Simulation summary

IrRh₄Ni₅ in C2/m by r²SCAN+SOC -> orbital moment per Ir atom for M ∥ [−0.28 0 1] 0.013 μB, m_orb(Ir) for M ∥ b 0.039 μB
Rh₂MnCa₂ in Immm by r²SCAN+SOC -> orbital contribution to the Mn magnetic moment with spins oriented along the c axis 0.029 μB, orbital moment per Mn atom for M ∥ [1 −0.21 0] 0.013 μB
La2Fe2In in P4/mbm by r²SCAN+SOC -> orbital contribution to the La magnetic moment with spins oriented along the c axis -0.016 μB, orbital contribution to the Fe magnetic moment with spins oriented along the c axis 0.049 μB, orbital moment of La for a-axis magnetisation -0.019 μB, orbital moment of Fe for a-axis magnetisation 0.050 μB
Ni₉MnSc₂ in P4/mmm by r²SCAN+SOC -> orbital contribution to the Mn magnetic moment with spins oriented along the c axis 0.013 μB, orbital moment of Mn for a-axis magnetisation 0.012 μB
AuCoFe₂N in P4/mmm by r²SCAN+SOC -> orbital contribution to the Fe magnetic moment with spins oriented along the c axis 0.073 μB, orbital contribution to the Au magnetic moment with spins oriented along the c axis 0.056 μB, orbital moment of Fe for a-axis magnetisation 0.056 μB
ZnNi₅Fe₆ in Cmmm by r²SCAN+SOC -> orbital contribution to the Zn magnetic moment with spins oriented along the c axis -0.002 μB, orbital moment of Zn for a-axis magnetisation -0.003 μB
IrFeAs₄ in P2/m by r²SCAN+SOC -> orbital moment per Fe atom for M ∥ [1 0 0.61] 0.050 μB, orbital moment per Ir atom for M ∥ [1 0 0.61] 0.020 μB, m_orb(Fe) for M ∥ b 0.019 μB
InMnAg₂Se₄ in I-4 by r²SCAN+SOC -> orbital contribution to the Mn magnetic moment with spins oriented along the c axis 0.017 μB, orbital contribution to the Se magnetic moment with spins oriented along the c axis 0.009 μB, orbital moment of Mn for a-axis magnetisation 0.021 μB, orbital moment of Se for a-axis magnetisation 0.010 μB
Ru₃FeSc₄ in I4/mmm by r²SCAN+SOC -> orbital moment per Fe atom for M ∥ [0 1 −0.57] 0.066 μB
CrBaSe₂F in P2₁/m by r²SCAN+SOC -> orbital moment per Cr atom for M ∥ [0.30 0 1] -0.006 μB
IrRuFeV in Pmmm by r²SCAN+SOC -> orbital moment of Fe for a-axis magnetisation 0.041 μB
ZnPtCo₂Sc₄ in R-3m by r²SCAN+SOC -> orbital moment per Co atom for M ∥ [0.50 1 0.03] 0.055 μB, orbital moment per Pt atom for M ∥ [0.50 1 0.03] 0.014 μB
MnCaKCl₆ in C2/c by r²SCAN+SOC -> orbital moment per Mn atom for M ∥ [1 0 0.72] 0.005 μB
Tl2MnBr4 in P21/m by r²SCAN+SOC -> m_orb(Mn) for M ∥ b 0.017 μB, orbital moment per Mn atom for M ∥ [1 0 0.52] 0.014 μB